Simulation summary

Compound  Symmetry  System  Functional  Remark  Result
Ca2Rh3Ni  R-3m, No. 166  Mn replacing Ni (MnNi), 1 in 4  AM05  doubtful: it includes the strain energy of another functional's geometry  substitutional energy 0.3 eV
LaCuO3  Pbcm, No. 57  -  HSE06  -  calculated min. direct gap 2.679 eV